DFT results

Calculations on KGaSnSe4 (I222) (on the r2SCAN+rVV10 structure) with G0W0@r2SCAN, plus r2SCAN's shift by spin-orbit coupling yield a theoretical least direct gap of 3.30 eV. Experimentally, KGaSnSe4 (γ, cubic, Pa-3) has a band gap of 2.1 eV.